Computed values

When *O<sub>3</sub> → *O<sub>2</sub> + *O on Ru(0001) predosed with oxygen to 9.8 atoms nm⁻² (1.02 nm² cell) is calculated with rev-vdW-DF2 (remark: this method missed its lab check on clean surfaces' barriers; an adsorbed state may be short-lived; it may split as it lands; no saddle was found on the path), the energy of the proposed path's top above the adsorbed reactant is 0.00 eV.
We ran r2SCAN+rVV10//rev-vdW-DF2 on SiH<sub>2</sub>_ads → SiH_ads + H_ads on silicon-terminated tetragonal MoSi<sub>2</sub>(112) (remark: the same calculation in rev-vdW-DF2 missed its lab check; the surface itself rearranges; no saddle, as the path falls straight to the products) and found that its energy of the proposed path's top above the adsorbed reactant is 0.59 eV.
When SiCl* dissociation to Cl* and Si* on the Mo(111) surface is calculated with rev-vdW-DF2 (remark: this method missed its lab check; no saddle was found on the path), the energy of the proposed path's top above the adsorbed reactant is 0.00 eV.